Calculated properties

tetragonal (P42/nmc) HfO2 with Pr on 12.5% of the cation sites and compensating vacancies on 3.12% of the O sites, stress-free, one quasi-random Hf28Pr4O62 cell by r2SCAN+rVV10 (remark: the tetragonal cell is distorted, and is tetragonal only on average) -> Bader charge of Pr (average) 2.22 e, Bader charge of Hf (average) 2.73 e, Bader charge of O (average) -1.38 e